Task: estimate the PBEsol (partly with r2SCAN force constants) + T-matrix and Boltzmann transport result for Sn on Si's site in 3C-SiC in F-43m (neutral) (remark: the same calculation in r2SCAN missed its lab check; may not be converged in the phonon mesh; from a small supercell, whose images affect the defect strongly).
Answer: κ_lat(300 K) at a defect concentration of 1×10¹⁷ cm⁻³ 478 W/mK, k_L (300 K, defect conc. 1e18 cm⁻³) 447 W/mK, κ_L at 300 K with 1 × 10¹⁹ defects/cm³ 353 W/mK and k_ph (300 K, defect conc. 1e20 cm⁻³) 194 W/mK